DFT results

Compound & Space group & System & Method & Remark & Result & lab value \\
\hline
ZrMn6GaGe5 & P-6m2, hexagonal & - & DFT (r2SCAN) & - & calculated density 7.68 g/cm3; ΔE vs. competing phases 27 meV atom⁻¹; E_coh 3.91 eV atom⁻¹; electronic DOS g(E_F) 0.23 per eV per atom & - \\
Zn2GeS4 & I-42m, tetragonal & - & r2SCAN, without spin-orbit coupling, over all directions & - & average electron effective mass 0.32 m0 & - \\
Cu2TeS & Pca21 & - & DFT (r2SCAN) & - & cell volume per atom 19 Å^3/atom & - \\
LiZrVO4 & Imma, orthorhombic & - & r2SCAN+U+rVV10 & - & largest atom-resolved magnetic moment 1.52 Bohr magnetons; volume magnetization μ_0M 0.00 T; lowest energy among non-FM spin configurations, referenced to FM -5 meV per magnetic atom & - \\
Mo2S3 (molybdenum sesquisulfide) & P21/m, monoclinic & - & DFT (r2SCAN) & the magnetic order is undecided & magnetization M 0.0 μB/atom & - \\
BaBeF4 (barium tetrafluoroberyllate) & Pnma, orthorhombic & - & r2SCAN+rVV10 & - & bulk modulus K 65 GPa & - \\
ScHfSi2 & Amm2 & - & the RPA on the volume (on r2SCAN's orbitals) & - & V_RPA 17.31 Å^3/atom & - \\
TiTaSi & Fmmm, orthorhombic & - & DFT (r2SCAN) & - & magnetization M 0.0 μB/atom & - \\
RhPt5 & C2/m & no spin & DFT (r2SCAN) & - & cell volume per atom 15 Å^3/atom & - \\
Mn3GeC & R-3m, rhombohedral & double counting: fixed, bands: pbesol, kelvin: 600 & PBEsol+DMFT at 600 K with a fixed double counting, paramagnetic & - & DMFT bandgap E_g in the PM phase 0.0 eV; effective mass enhancement from dynamical mean-field theory 3.02; γ per formula unit (DMFT) 71.4 mJ/(mol K²); maximum single-axis long-lived local moment of the paramagnetic phase from DMFT 1.23 Bohr magnetons; largest instantaneous local magnetic moment along one axis from DMFT 2.27 Bohr magnetons & - \\
vaterite-type erbium orthoborate & C2/c, monoclinic & - & hybrid DFT (HSE06) & - & formation energy -3.3 eV atom⁻¹ & - \\
ReNi & P4/mmm, tetragonal & (100) facet & DFT (r2SCAN) & - & surface formation energy 2.8 J/m2 & - \\
SrMg2P2 & P-3m1 & - & AFQMC on cohesion (with the RPA's size correction) & - & AFQMC atomization energy per atom 3.51 eV atom⁻¹; ratio of the correlation contribution to the total cohesive energy 37.6 % & - \\
CdZn2O3 & Imm2, orthorhombic & - & hybrid DFT (HSE06) & - & calculated smallest direct gap 1.71 eV & - \\
Mg3Te2Se & Cc & - & hybrid DFT (HSE06) & - & calculated band-gap energy 3.2 eV & - \\
Ag3PO4 (silver orthophosphate) & P-3m1, trigonal & - & hybrid DFT (HSE06) & - & calculated smallest direct gap 2.16 eV; calculated E_g (with SOC) 1.40 eV & - \\
Cs3YF6 & I4/mmm, tetragonal & - & G0W0 with the Bethe-Salpeter equation (from r2SCAN) & - & calculated optical band gap (G0W0-BSE) 8.21 eV; lowest zero-momentum exciton energy E_X (G0W0/BSE) 8.25 eV; calculated electron–hole binding energy counted in the optical gap E_opt 1.16 eV & - \\
Ti2CuIn & I4/mmm, tetragonal & element: Ti & DFT (r2SCAN) & - & average screening-induced shift of the titanium 2p3/2 level -0.11 eV & - \\
Sr3BiN & Pm-3m, cubic & - & DFT (r2SCAN) & - & formation energy -1.1 eV atom⁻¹ & - \\
Ca5La3S8 & R-3m & - & DFT (r2SCAN) & - & shear modulus μ 42 GPa; Young's modulus E 105 GPa & - \\
TiW7 & Im-3m & - & PBEsol+DMFT at 600 K with a fixed double counting, paramagnetic & - & DMFT bandgap E_g in the PM phase 0.0 eV; effective mass enhancement from dynamical mean-field theory 1.01; γ per formula unit (DMFT) 6.1 mJ/(mol K²); instantaneous on-site magnetic moment m_inst (DMFT) 1.58 Bohr magnetons; local magnetic moment at long times in dynamical mean-field theory 0.03 Bohr magnetons & - \\
Sc4IrAl3 & Pmmm, orthorhombic & - & DFT (r2SCAN) & - & formation energy -0.6 eV atom⁻¹ & - \\
TiP2 & Pnma & (101) surface & DFT (r2SCAN) & - & surface formation energy 1.2 J/m2 & - \\
Cu2ZnSiTe2Se2 & P1, triclinic & - & r2SCAN+rVV10 & - & shear modulus μ 30 GPa; Young's modulus E 77.7 GPa & - \\
Co2Ge & Pnma & compare: mixture & PBEsol against the same mixture relaxed again & - & PBEsol energy relative to the mixture of competing phases -19 meV atom⁻¹ & - \\
GeTe2 (germanium ditelluride) & I-42d, tetragonal & - & r2SCAN+rVV10 & - & bulk modulus K 16 GPa & - \\
Cs2Al2O(PO4)2 & P-1, triclinic & - & hybrid DFT (HSE06) & - & calculated band-gap energy 6.8 eV & - \\
CuIn3P2Te2 & P-4m2, tetragonal & - & hybrid DFT (HSE06) & - & calculated band-gap energy 0.8 eV & - \\
Hg2Cd2ZnSe5 & I-4m2, tetragonal & - & G₀W₀@r2SCAN, before the exciton & - & calculated E_g (G0W0, no excitonic correction) 0.72 eV & - \\
AgCd2AlS4 & Pmn21, orthorhombic & - & r2SCAN+rVV10 & - & bulk modulus K 67 GPa & - \\
Fe5Co4Ge & C2/m, monoclinic & (20-1) facet & DFT (r2SCAN) & - & surface formation energy 2.5 J/m2 & - \\
monoclinic yttria & C2/m, monoclinic & - & DFT (r2SCAN) & - & calculated smallest direct gap 4.78 eV & Y2O3 (cubic, Ia-3): band gap 5.6 eV \\